First-principles data

Q: What does DFT-r2SCAN give for SrMgSe₂ (R3̄m, rhombohedral) (biaxial ε∥ = +1%, (0001) plane)?
A: The length of lattice vector a is 4.193 Å, the c lattice constant is 20.24 Å, the D_calc is 4.362 g cm⁻³, the nearest-neighbor distance averaged over all atoms is 2.893 Å, the minimum distance from Se to its nearest neighbors is 2.829 Å and the distance from selenium to the furthest atom in its first coordination sphere is 3.084 Å.

Task: estimate the r2SCAN+SOC result for SrYCd₄ (I4̄m2, tetragonal).
Answer: E_f -0.24 eV atom⁻¹

Q: What does PET-OMAD-S+D3(BJ) (machine-learned potential) give for Cd₂SrWO₆ (C2/m, monoclinic)?
A: The cell volume per atom is 13.4 A^3/atom.

Q: What does WC give for MgIr₃ (Imm2, orthorhombic) (biaxial ε∥ = -0.75%, (001) plane)?
A: The calculated band gap Eg is 0.00 eV.

Task: estimate the DFT-r2SCAN result for BeCdGeS₃O (P1, triclinic).
Answer: cell volume per atom 18.7 A^3/atom

Q: What does DFT-r2SCAN give for AcHgO6I (P312) (+3% biaxial strain in the (0001) plane)?
A: The lowest zone-centre optic mode frequency (negative when imaginary) is 29.18 cm^-1, the mean high-frequency relative permittivity is 3.951 and the direction-averaged n(0) is 1.988.

Q: What does DFT-PBEsol give for Y₂PdSi (Amm2, orthorhombic) (remark: without LO-TO splitting)?
A: The highest-frequency Γ mode without LO–TO splitting is 279 cm^-1.

Q: What does DFT-PBEsol give for InVO4 (F-43m)?
A: The lowest zone-centre optic mode frequency (negative when imaginary) is -51.87 cm^-1.

Q: What does PET-OMAD-S+D3(BJ) (machine-learned potential) give for CdSbCl (P2₁/m, monoclinic) (remark: doubtful: this method may have relaxed the cell to another structure than the given one)?
A: The cell volume per atom is 27.3 A^3/atom.

Q: What does DFT (LDA) give for In₃GaN₂Sb₂ (C2/m, monoclinic) (remark: doubtful: it includes the strain energy of another functional's geometry)?
A: The E_f is 0.31 eV atom⁻¹.

Task: estimate the DFT-HSE06 result for Ta₂WCu (Fm3̄m, cubic).
Answer: cell volume per atom 16.2 A^3/atom

Q: What does PET-OMAD-S (machine-learned potential) give for TaV2SiC4 (P3m1)?
A: The bulk elastic modulus is 207 GPa.

Task: estimate the SCAN+rVV10 result for Be₂PdO₄ (Cmmm, orthorhombic).
Answer: orientationally averaged effective hole mass (harmonic average) 2.021 m_0

Q: What does r2SCAN+rVV10 give for hexagonal boron nitride (biaxial ε∥ = -2.4%, (0001) plane)?
A: The length of lattice vector a is 2.442 Å, the c lattice constant is 6.460 Å, the D_calc is 2.470 g cm⁻³, the nearest-neighbor distance averaged over all atoms is 1.410 Å, the minimum distance from N to its nearest neighbors is 1.410 Å and the distance from nitrogen to the furthest atom in its first coordination sphere is 1.410 Å.
Experiment gives unstrained BN (hexagonal, P63/mmc) a density of 2.26 g/cm³. Experiment gives unstrained BN (hexagonal, graphite-like (B12), P63/mmc) a = 2.51, c = 6.69 Å.

Q: What does HSE06+BSE give for Cs₂H₂FCl₃ (Fmm2, orthorhombic) (uniaxially strained by -1.2% along [100])?
A: The binding energy Eb of the lowest-energy direct exciton is 1.014 eV, the E_opt (first bright exciton) is 5.173 eV and the refractive index at 589 nm including excitonic effects is 1.688.

Task: estimate the PBEsol on HSE06 bands+SOC result for GeHfO₄ (Cmmm, orthorhombic).
Answer: mean mobility of electrons over crystal directions at 300 K 209.8 cm²/Vs

Task: estimate the SevenNet-0+D3(BJ) (machine-learned potential) result for Al₂AsPSe₈ (C2, monoclinic).
Answer: E_f -0.34 eV atom⁻¹

Q: What does DFT-r2SCAN give for HfZrGe₂O₈ (Cm, monoclinic) (at 10 GPa)?
A: The cell volume per atom is 11.7 A^3/atom.

Task: estimate the HSE06+D3 result for MoCl₆ (P3̄1m, trigonal).
Answer: calculated band gap Eg 1.98 eV

Q: What does DFT-r2SCAN give for Ba₃SrI₄Br₄ (Pm, monoclinic)?
A: The effective mass of electrons is 0.53 m_0.

Q: What does EAM (force field) give for MoPt2Cu (P4/mmm)?
A: The cell volume per atom is 14.3 A^3/atom.

Task: estimate the PET-OMat-S (machine-learned potential) result for VCuNi (P6̄m2, hexagonal) (cell parameters taken from VPtNi).
Answer: lowest zone-centre optic mode frequency (negative when imaginary) -106.4 cm^-1

Task: estimate the DFT (LDA) result for CdPbO₃ (R3̄, rhombohedral).
Answer: calculated band gap Eg 0.00 eV

Q: What does DFT-r2SCAN give for Sc₂TiNbO₇ (Cm, monoclinic)?
A: The E_f is -3.35 eV atom⁻¹.

Q: What does LDA+U give for ZnAlBSe₄ (I4̄, tetragonal)?
A: The calculated minimum direct energy gap is 2.511 eV.

Task: estimate the OFR2 result for zinc-blende AlP (F-43m).
Answer: cell volume per atom 20.4 A^3/atom

Q: What does DFT-r2SCAN give for Ge₅Sn (Imm2, orthorhombic)?
A: The cell volume per atom is 24.7 A^3/atom.

Task: estimate the HISS result for In₅PN₂Sb₂ (C2/m, monoclinic) (remark: doubtful: it relaxed to a cell whose proportions differ from the given one's by over 8%).
Answer: density of electronic states g(E) within roughly 0.2 eV on either side of the Fermi level 0.157 states/eV per atom

Q: What does rev-vdW-DF2 give for ruthenium monoboride (P6̄m2, hexagonal) (biaxial ε∥ = +1.2%, (112̄0) plane)?
A: The lowest zone-centre optic mode frequency (negative when imaginary) is 509.2 cm^-1.

Q: What does DFT-HSE06 give for AuGaSSe (I2₁2₁2₁, orthorhombic) (cell parameters taken from AgGaSSe)?
A: The calculated minimum direct energy gap is 0.685 eV.

Q: What does DFT-PBEsol give for LuTaN₂O (Pmc2₁, orthorhombic)?
A: The effective mass of electrons is 0.62 m_0.

Q: What does DFT-r2SCAN give for InAl₄P₃As₂ (Imm2, orthorhombic)?
A: The orientationally averaged effective hole mass (harmonic average) is 0.326 m_0.